DFT results

At the r2SCAN on r2SCAN+rVV10 geometries level, a surface Ru atom (bonded to O and 9 Ru, and to O of the adsorbate; 1.1 Å below the adsorbate-free surface's top heavy atom; one of 2 alike) beside intact adsorbed butanal on (2×2)-O/Ru(0001) (0.25 ML, hcp hollow) (adsorbed at an areal density of 0.99/nm²) shows a Ru Bader charge (ground state) of 0.41 e and a Bader charge of Ru with the core hole (hole charge included) of 0.07 e. According to r2SCAN+rVV10 with PBEsol's Born charges and ε∞, Ruddlesden-Popper Ba4Zr3O10 (stress-free, space group I4/mmm, the ideal Ruddlesden-Popper cell's axes a ≤ b, single domain at 0 K and fixed strain) has a lowest principal static k-value of 27.5, an intermediate principal static dielectric constant of 44.6 and a static dielectric constant κ along the highest-permittivity principal axis of 44.8. At the harmonic transition-state theory on rev-vdW-DF2 level, the reaction MoCp2* → Mo(Cp)* + (Cp)* on Si-terminated tetragonal MoSi2(112) (remark: this method missed its lab check on barriers; the surface itself rearranges; the saddle is mainly another motion than the bond's breaking) shows a log10 of the reverse reaction rate per site in s⁻¹ at unit coverages and 300 °C of -4.8. According to HSE06, an O atom (bonded to 2 Si at 1.60 to 1.72 Å with an angle of 129°; 2.3 Å from the defect's centre; 1.0 Å into the amorphous SiO2 from the interface) at interstitial H (charge -1; 0.5 Å into the amorphous SiO2 from the interface) in a stack of Si(111)–SiO2 interface (remark: one small model of the interface) has a q_O (IAO, ground state) of -0.93 e. At the r2SCAN+rVV10 level, the band of the antisymmetric deformation of CH3 bonded to N (4 modes per cell) at the reacting site after the step N-H* + SiMe2(NMe2)2 → N-SiMe2(NMe2)* + HNMe2 on β-Si3N4(0001) with 6.0 NH2/nm² and 6.0 NH/nm² (lateral cell size 1.5 nm²) (remark: not checked against measurements; the product may have lower forms) shows an IR intensity per cell with the field normal to the surface of 19 km/mol. According to r2SCAN + T-matrix and Boltzmann transport, an Ir atom occupying a C lattice site in 4H-SiC (polytype 4H, cubic (k) C site, charge state +1, direction-averaged, carrier scattering of phonons omitted) (remark: this method missed its lab check on dopants that give free carriers; the defect's scattering is probably a little low) has a lattice thermal conductivity at room temperature for a defect concentration of 1 × 10¹⁷ cm⁻³ of 425 W/m-K, a phonon thermal conductivity at room temperature and a defect density of 1 × 10¹⁸ cm⁻³ of 403 W/m-K, a lattice thermal conductivity (LTC) with 1 × 10^19 defects/cm^3 at room temperature of 311 W/m-K and a lattice thermal conductivity κL (300 K, 1e20 defects/cm³) of 134 W/m-K. At the RPBE + harmonic transition-state theory on rescaled rev-vdW-DF2 geometries and vibrations level, outward diffusion of C at the Si-terminated CoSi2(111) surface (2.0 C atoms/nm², from its most stable site 2.58 to 5.16 Å deep to that up to 2.58 Å deep) (remark: not checked against measurements; the thin clean slab is slightly more stable with its upper planes slid; a whole plane shifted sideways, so it may depend on the slab's size; metastable, as a structure with a displaced host atom lies lower; the saddle leads to a state with a displaced host atom) shows a log₁₀[k(200 °C)/s⁻¹] of 6.4, a log₁₀[k(300 °C)/s⁻¹] of 7.6 and a log₁₀[k(400 °C)/s⁻¹] of 8.4. At the PBE0-D3(BJ)/SMD//B3LYP-D4 level, the aqueous cleavage of the Si-O bond of Si(OH)3-OB(OH)3⁻ (a cluster model of borosilicate glass) by F⁻ (with 3 extra explicit water molecules and 1 M etchant, via an associative route) (remark: this method missed its lab check; in ωB97M-V/SMD it lies below a neighboring minimum, so is no barrier from that side; continuum solvation is poor at so high a charge) shows a ΔG of TS2 vs. separated reactants (H transfer, 25 °C) of 69.8 kJ mol⁻¹. According to HSE06 (relaxed in HSE06), F interstitial in amorphous In-Ga-Zn-O (In:Ga:Zn = 3:1:2) (fluoride site in the -1 state, F bound to 2 In (2.17, 2.26 Å), EF at the CB edge, ref. ½F2) (remark: a learned potential made the glass; not checked against measurements; one site in one model; the glass itself moved as HSE06 relaxed it) has an E^f (q = -1) of -3.62 eV. At the PBE0-D4//rev-vdW-DF2 level, solid Zn(C7H9N)2(C5H9OS)2 (C7H9N has SMILES Cc1cncc(C)c1, C5H9OS has SMILES CC(C)(C)C(=O)[S-]) (molecular solid, space group P-1, 2 f.u. per primitive cell, ordered approximation to the disordered crystal) (remark: the same calculation in rev-vdW-DF2 missed its lab check on differences between like compounds) shows a static sublimation energy without vibrational contributions of 171.1 kJ mol⁻¹, a molar enthalpy of sublimation at T = 298 K, taken as the electronic sublimation energy minus 2RT of 166.1 kJ mol⁻¹ and a D4 term of the sublimation energy excluding zero-point and thermal effects of 179.4 kJ mol⁻¹. At the HISS + transition-state theory with a kT/h prefactor level, non-defect O atom near the interface of a-InGaZnO4 with an a-HfO2 overlayer (2.0 Å into the amorphous InGaZnO4 from interface 2, total charge +1, reaction: O-H → H on another O, sought towards the channel's middle) (remark: one path at one site in one model; may include a change elsewhere in the stack; more than one step, with one saddle converged; not checked against measurements) shows a log10 of the zero-point-energy-corrected forward reaction frequency in Hz (s⁻¹) at 125 °C of 0.5, a log10 of the zero-point-energy-corrected forward reaction frequency in Hz (s⁻¹) at 400 °C of 5.8, a log10(k_rev/s⁻¹) with zero-point energy correction at 125 °C of -6.7 and a log10(k_rev/s⁻¹) with zero-point energy correction at 400 °C of 1.5. According to ωB97M-V/SMD//B3LYP-D4, the first transition state in the aqueous cleavage of the Si-N bond of Si(NH2)3-NHSiH3 (a cluster model of silicon nitride) by HO2⁻ (keeping its O-O bond) (3 further explicit waters, etchant at 1 mol/L, associative path; at this point: Si-O forms) has a Si(central)–N(leaving) Wiberg index of 0.76, a central Si atomic charge (IAO) of 1.71 e, a leaving N atom charge (IAO) of -1.18 e and a WBI(Si–O, forming) of 0.17. According to r2SCAN+rVV10//rev-vdW-DF2, the surface reaction AlH(Me-amd)(ads) → AlH(ads) + Me-amd(ads) on Al/Ni-terminated NiAl(110) (Me-amd: N,N'-dimethylacetamidinate) (remark: the same calculation in rev-vdW-DF2 missed its lab check; the saddle has no imaginary mode on a rigid slab) has an activation energy from the adsorbed reactant of 1.46 eV. At the LAK on r2SCAN geometries level, the 99 O atoms in a-InGaZnO (In:Ga:Zn = 2:1:1) (quenched, defect-free, sample ID 1) (remark: such values missed their lab check; a learned potential made the glass) shows an average absolute nuclear quadrupole coupling constant C_Q of ¹⁷O across all sites of 3.32 MHz, a mean oxygen-17 quadrupolar coupling magnitude C_Q for the 51 atoms with 3 metal nearest neighbours of 4.13 MHz and a mean oxygen-17 quadrupolar coupling magnitude C_Q for the 48 atoms with 4 metal nearest neighbours of 2.46 MHz. According to r2SCAN+rVV10, HfF4 on α-cristobalite SiO2(101) with 4.9 single silanols per nm² (intact molecule, surface coverage 0.61 nm^-2) has a Bader charge on the adsorbate (net, positive for electron loss) of -0.07 e and a vacuum energy level shift on adsorption of 0.60 eV. According to r2SCAN+rVV10 with HSE06 band edges, Ta on In's site in zinc-blende InAs (space group F-43m) (remark: a further charge may be stable; this method missed its lab check) has a most positive stable charge of 2 e and a lowest stable defect charge state of 0.00 e. According to r2SCAN, the H interstitial near the SiO2/4H-SiC(1-100) interface (2.3 Å into the amorphous SiO2 from interface 1, bonded to 1 O at charge +1, bonded to 1 O at charge -1, Fermi level at the VBM of 4H-SiC, against H2 molecules) (remark: one site in one model; its depth differs with its charge; not checked against measurements) has a defect formation energy E_f for q = +1 of -0.51 eV. According to transition-state theory on ωB97M-V//r2SCAN+rVV10, (cyclopentadienyl)tris(dimethylamido)hafnium adsorbed on amorphous HfO2 with 6.7 OH per nm² (1.19 nm² cell, gas at 10 Pa) (remark: not checked against measurements; includes a rearrangement of the surface; one patch of a glass that a learned potential made) has a log10 of the fractional coverage of physisorbed or chemisorbed intact molecules in equilibrium with the gas at 250 °C, not counting reactions of -2.4. At the r2SCAN-D4//ωB97X-D3(BJ) level, the reactant complex of the gas-phase protolysis Si(CH3)3(N(CH3)2) + HCOOH → Si(CH3)3(OCHO) + HN(CH3)2 (calculated as a singlet) (remark: not checked against measurements) shows a relative enthalpy ΔH at 298 K (isolated reactants taken as zero) of -53.9 kJ mol⁻¹. According to PBE0-D3(BJ)/SMD//B3LYP-D4, the aqueous cleavage of the Si-N bond of Si(SiH3)(NH2)2-NHSiH3 (a cluster model of silicon-rich nitride) by acid hydrolysis with H3O⁺ (3 further explicit waters, etchant at 1 mol/L, associative path) (remark: this method missed its lab check) has a Gibbs free energy of the reactant complex relative to the separated reactants at 25 °C of -20.4 kJ mol⁻¹, a ΔG of TS1 for Si-O bond formation at 25 °C with respect to the separate reactants of 2.1 kJ mol⁻¹, a relative Gibbs energy of intermediate 1 (adduct, 25 °C, separated reactants = 0) of -17.1 kJ mol⁻¹, a ΔG(IM2) relative to isolated reactants (adduct, T = 25 °C) of -1.8 kJ mol⁻¹, a relative free energy ΔG of the adduct INT3 at 25 °C with the separated reactants as reference of -43.5 kJ mol⁻¹ and a relative free energy of the product complex (PC) at 25 °C, with the sum of the isolated reactants set to zero of -92.5 kJ mol⁻¹. According to rev-vdW-DF2, AlCl adlayer on the Al-terminated Al3Ti (110) facet (simulation cell of 1.4 nm² in the surface plane) (remark: at best metastable in rev-vdW-DF2; lies above a mixture of thinner and denser layers in rev-vdW-DF2) has a work function at a coverage of 4.3 per nm² of 5.13 eV and an average Bader charge per adsorbate at a coverage of 4.3 nm⁻² of -0.26 e. At the vdW-DF2 level, benzaldehyde adsorbed on bare RuO2(110) (intact molecule, surface coverage 0.85 nm^-2) shows a shortest O_ads–Ru_surf bond distance of 2.22 angstrom. At the HSE06 on r2SCAN geometries level, an In atom (neighbours O at 2.07, 2.12, 2.14 and 2.16 Å; nearest metal Zn at 2.96 Å; 2.42 Å from the defect) at an O vacancy (charge +1; the missing O was bonded to 1 In, 1 Ga and 2 Zn; nearest metals Ga at 1.7 Å, In at 2.4 Å, Zn at 2.4 Å, Zn at 2.9 Å and Zn at 3.4 Å) in a-InGaZnO4 (cooling rate 270 K/ps) (remark: not checked against measurements; a learned potential made the glass; the structure isn't a minimum in HSE06; this method's Ga and In couplings were 30 to 70% too small in two measured radicals; the isotropic part lacks core polarization; this form is never the stable one in HSE06) shows an isotropic part of the ¹¹⁵In hyperfine tensor of 317 MHz, a smallest-magnitude eigenvalue of the In-115 hyperfine matrix of 293 MHz, an intermediate-magnitude principal value of the ¹¹⁵In hyperfine tensor of 295 MHz and a ¹¹⁵In HFCC (largest-magnitude principal component) of 361 MHz. At the r2SCAN+rVV10 level, tetragonal (P4mm) BaTiO3(001) sandwiched between short-circuited Pt(001) electrodes (25 cation planes thick, ending in TiO2, fcc Pt strained to fit the film, abrupt single-domain model, planes counted from the interface that the polarization points away from) (remark: not checked against measurements) shows a cation–anion polar displacement along the film normal in cation plane 13 of 0.12 angstrom, a cation–anion polar displacement along the film normal in cation plane 14 of 0.10 angstrom, a cation–anion polar displacement along the film normal in cation plane 15 of 0.12 angstrom, a cation–anion polar displacement along the film normal in cation plane 16 of 0.10 angstrom, a cation–anion polar displacement along the film normal in cation plane 17 of 0.12 angstrom and a cation–anion polar displacement along the film normal in cation plane 18 of 0.10 angstrom. According to TASK on r2SCAN geometries, the IDB* inversion domain boundary on (10-10) in CdS (space group P63mc, no. 186) (spacing between periodic images d = 29 Å) (remark: not checked against measurements) has a calculated reference band gap, defect-free bulk of 2.770 eV. At the r2SCAN-D4/SMD//B3LYP-D4 level, the aqueous cleavage of the Hf-N bond of Hf(NH2)3-NHHf(NH2)3 (a cluster model of a nitrogen-rich nitride of Hf) by HCl (with 3 extra waters treated explicitly, 1 mol L⁻¹ preassembled etchant, metal first coordinates the incoming group) (remark: this method missed its lab check; rough, as its top isn't a saddle; the metal has fewer neighbors than in many solids, so may react far more easily than its film; the metal may hold too few waters; ωB97M-V's barriers on metals are below measured ones; forms with a further bridge, which can be much lower, were left out) shows an activation free energy at 25 °C (largest rise from the reactants or any earlier minimum) of 49.6 kJ mol⁻¹ and a log10 of the Eyring rate constant per bond (s⁻¹) at 25 °C and 1 M preassociated etchant of 4.1. According to r2SCAN+rVV10, t-phase (P42/nmc) HfO2 with Y and Si dopants on 6.25% and 3.12% of the cation sites and compensating vacancies on 1.56% of the O sublattice (relaxed lattice parameters and positions (zero stress), one Hf29Y2SiO63 SQS, no configurational averaging) (remark: this method missed its lab check) has a total energy relative to the ferroelectric orthorhombic phase (Pca21) of 2.7 meV per formula unit. At the r2SCAN+rVV10 level, a vacuum-separated Hf0.5Zr0.5O2 (100) slab containing 7 cation planes and constructed from the antipolar orthorhombic structure (space group Pbca) (pristine surface, alternating planes of hafnium and zirconium, indexed using lattice parameters 10.0, 5.2 and 5.1 Å) (remark: this method missed its lab check) shows a relative change in interlayer spacing from the bulk value for cation layers 1 and 2 (layer 1 at the face with the higher vacuum level) of -3.2 %, a relative change in interlayer spacing from the bulk value for cation layers 2 and 3 (layer 1 at the face with the higher vacuum level) of 9.2 %, a relative change in interlayer spacing from the bulk value for cation layers 3 and 4 (layer 1 at the face with the higher vacuum level) of -0.3 %, a relative change in interlayer spacing from the bulk value for cation layers 4 and 5 (layer 1 at the face with the higher vacuum level) of 0.2 %, a relative change in interlayer spacing from the bulk value for cation layers 5 and 6 (layer 1 at the face with the higher vacuum level) of 0.2 % and a relative change in interlayer spacing from the bulk value for cation layers 6 and 7 (layer 1 at the face with the higher vacuum level) of -2.1 %. According to rev-vdW-DF2, an ordered monolayer of the thiol C18H38S (R-SH → RS* + ½ H2, R = octadecyl) on clean copper (100) surface (grafting density 5.26 molecules/nm², 2 per simulation cell) (remark: without the metal adatoms that real thiolates bind) has a number of gauche defects in the tails of 0 per cell, an avg. no. of bonds to substrate of 4 per molecule and an average S(molecule)–Cu(surface) bond distance of 2.38 angstrom. According to HSE06, C_S–V_S complex with both defects in the same S plane of free-standing monolayer 2H-MoS2 (remark: such sites, shapes and spins missed their lab check) has an overall spin moment when the charge is +1 of 1 μB, a nearest-neighbor C–Mo distance in charge state +1 of 1.98 angstrom, a Bader net charge on carbon in charge state +1 of -0.88 e, an overall spin moment when the charge is 0 of 0.0 μB, a nearest-neighbor C–Mo distance in charge state 0 of 2.01 angstrom and a Bader net charge on carbon in charge state 0 of -0.88 e. According to r2SCAN ΔSCF, an In atom (neighbours O at 2.05, 2.07, 2.17, 2.27 and 2.42 Å; nearest metal Zn at 3.10 Å; 3.54 Å from the defect) at an O vacancy (charge +2; the missing O was bonded to 1 In, 1 Ga and 2 Zn; nearest metals Zn at 1.8 Å, In at 2.3 Å, Zn at 2.5 Å, Zn at 3.0 Å and Ga at 3.1 Å) in a-InGaZnO (In:Ga:Zn = 1:1:2) (remark: not checked against measurements; a learned potential made the glass; includes a lasting rearrangement of the glass; without the cell's charged background, about 0.2 eV higher per unit of positive charge) has an In 3d XPS binding energy shift vs. the mean over In atoms in the defect-free film of 0.21 eV. At the ωB97X-D3(BJ) level, gaseous ZnMeI⁺ (doublet, cation of: iodo(methyl)zinc) shows a Zn–C distance of 1.924 angstrom, a Zn–I distance of 2.608 angstrom and a carbon–zinc–iodine angle of 180 deg.